Simulation summary

Within PBEsol ΔSCF on r2SCAN+rVV10 geometries, a surface Zn atom (bonded to 3 O; 1.5 Å below the adsorbate-free surface's top heavy atom) beside reacted AlMe3 (split into C2H6Al (on O) and CH3 (on Zn)) on hydroxyl-covered wurtzite-type ZnO(0001) bearing 5.6 bridge-bonded OH groups per square nanometer (coverage 0.92 per nm²) (remark: its lab check passed, but had no case like this; the slab has an unscreened polarization field; the slab's own field lowers the top's lines by roughly 0.2 eV against the substrate's; its calibration, in a metal, may not carry over; other products may be lower) is found to have an EB(Zn 2p3/2) (adsorbate-free surface E_vac = 0, calibrated to one experimental line) of 1024.66 eV.